Computed values

When an N atom (bonded to 1 Si at 1.77 Å and 3 Ga at 1.93 to 2.00 Å; bonded to the added Si; 1.6 Å into the GaN from the interface at the Ga face (0001) of GaN) at a Ga dangling bond (backed by three N) with Si in place of the Ga (charge +1; spin moment 1 μB; 0.9 Å into the GaN from the interface at the Ga face (0001) of GaN) in a stack of SiO<sub>2</sub>/GaN (polar faces) is calculated with r²SCAN ΔSCF on HSE06 geometries (remark: atoms' shifts narrowly missed their lab check; one small model of the interface; the mean of any spin-split line), the N 1s core-level shift relative to the mean binding energy inside defect-free GaN is 0.60 eV.
When an N atom (bonded to 2 C and Zr, and to Zr of the surface; one of 3 alike) of intact adsorbed ZrCp(NMe2)3 on pristine monoclinic ZrO<sub>2</sub>(-111) (coverage 0.75 per nm²) is calculated with r²SCAN ΔSCF on r²SCAN+rVV10 geometries (remark: not checked against measurements), the nitrogen 1s core-level binding-energy shift relative to gas-phase CpZr(NMe2)3 N bonded to 2 C and Zr, averaged over 3 atoms is 0.48 eV, the initial-state part of the N 1s shift (relative to N bonded to 2 C and Zr in gaseous ZrCp(NMe2)3, a mean over 3 such atoms) is 1.62 eV and the final-state (screening) part of the N 1s shift (relative to N bonded to 2 C and Zr in gaseous ZrCp(NMe2)3, a mean over 3 such atoms) is -1.14 eV.
When an N atom (in C6H18N3Ta; bonded to 2 C and Ta; N-C 1.44 to 1.45 Å, N-Ta 2.04 Å) of the adsorbed product of the step O-H* + O-Ta(NMe2)4* → (O)2Ta(NMe2)3* + HNMe2 (earlier: Ta(NMe2)5 binds at O-H and loses NMe2 as HNMe2) on hydroxyl-covered hexagonal La<sub>2</sub>O<sub>3</sub>(0001) bearing 10.0 OH groups per square nanometer (coverage 0.83 per nm²) is calculated with HSE06 ΔSCF on r²SCAN+rVV10 geometries (remark: not checked against measurements; one of several forms of this termination; the surface is metastable, as it has a lower form; the product may have lower forms; a little less sure, as it converged slowly), the shift of the N 1s binding energy relative to N bonded to 2 C and Ta in gaseous Ta(NMe2)5, mean over 5 alike atoms is -1.69 eV.
We ran r²SCAN ΔSCF on r²SCAN+rVV10 geometries on an N atom (in C8H25HfN4; bonded to 2 C and Hf; one of 3 alike) of reacted Hf(NMe2)4 (turned into C8H25HfN4 (with H from the slab, on N and O)) on aminated monoclinic HfO2(001), with 3.8 bridging NH2 and 3.8 bridging OH per nm² (coverage 0.95 per nm²) (remark: not checked against measurements; the surface is metastable, as it has a lower form; other products may be lower) and found that its N 1s BE shift from N attached to 2 C and one Hf in TDMAHf vapor is -0.90 eV, its initial-state contribution to the N 1s core-level shift relative to N bonded to 2 C and Hf in gas-phase Hf(NMe2)4 is 0.02 eV and its electronic relaxation contribution to the nitrogen 1s core-electron binding energy shift relative to N bound to 2 C and Hf in gas-phase Hf[N(CH3)2]4 is -0.92 eV.
When an N atom (in C8H21N3Ta; bonded to 2 H and Ta) of the adsorbed product of the step N-Ta(NtBu)(NEt2)2* + NH3 → N-Ta(NtBu)(NH2)(NEt2)* + HNEt2 (earlier: Ta(NtBu)(NEt2)3 binds at N-H and loses NEt2 as HNEt2) on β-Si<sub>3</sub>N<sub>4</sub> (0001) facet functionalized with NH<sub>2</sub> at 6.0/nm² and NH at 6.0/nm² (coverage 0.67 per nm²) is calculated with r²SCAN ΔSCF on r²SCAN+rVV10 geometries (remark: not checked against measurements; the product may have lower forms), the N 1s core-level shift with respect to N bound to 3 H atoms in gaseous NH<sub>3</sub> is -3.00 eV, the initial-state contribution to the N 1s core-level shift relative to N bonded to 3 H in gas-phase NH<sub>3</sub> is -0.36 eV and the final-state term of ΔBE(N 1s) vs. gas-phase NH<sub>3</sub> (reference N bonded to 3 H) is -2.64 eV.
We ran r²SCAN ΔSCF on HSE06 geometries on an N atom (bonded to 3 Si at 1.74 to 1.87 Å; 3.5 Å from the defect's centre; 3.7 Å into the amorphous Si3N4 from the interface at the Ga face (0001) of GaN) at an N vacancy (charge -1; 5.3 Å into the amorphous Si3N4 from the interface at the N face (000-1) of GaN) in a stack of Si3N4 on the polar faces of GaN (remark: atoms' shifts narrowly missed their lab check; one small model of the interface; includes this model's interface dipole) and found that its N 1s core-level shift relative to the mean binding energy inside defect-free GaN is -0.44 eV.
We ran HSE06 ΔSCF on r²SCAN geometries on a defect pair of a silicon atom occupying a boron lattice site and a silicon atom occupying a boron lattice site in cubic BN in F-43m (charge 0, atom: N with 2 B at 1.48 Å and 2 Si at 1.74 Å, 1.7 Å from the defect) (remark: such values missed their lab check) and found that its N 1s core-level binding energy shift from the defect-free crystal is -1.04 eV.
We ran PBEsol ΔSCF on r²SCAN+rVV10 geometries on an N atom (bonded to 2 C and Si) of intact adsorbed SiMe2(NMe2)2 on hydroxylated anatase TiO2(001), with 4.7 terminal OH per nm² (coverage 0.78 per nm²) (remark: not checked against measurements; the real surface's full reconstruction is left out; at best metastable, as a reacted form is lower) and found that its N 1s BE shift referenced to N attached to 2 C and one Si in BDMADMS vapor is 0.21 eV.
We ran r²SCAN ΔSCF on a defect pair of a zinc atom occupying a gallium lattice site and a fluorine atom occupying a nitrogen lattice site in wurtzite GaN in P6<sub>3</sub>mc (charge -1, atom: N with 3 Ga at 1.89 to 1.92 Å and 1 Zn at 1.99 Å, 2.0 Å from the defect) (remark: such values missed their lab check) and found that its N 1s core-level binding energy shift from the defect-free crystal is -0.91 eV, its N 1s initial-state CLS vs. defect-free bulk is -0.95 eV and its core-hole screening component of the nitrogen 1s XPS chemical shift vs. the defect-free crystal is 0.04 eV.